An O_{N} center in KGe2N3 [Cmc2_1] was studied in a hydrogen-like model (on r2SCAN's band mass) (remark: a hydrogen-like estimate), where its deepest defect level from the nearest band edge (HSE06) equals 0.04 eV and its dopant donor ionisation energy from the conduction-band edge calculated with HSE06 equals 0.04 eV.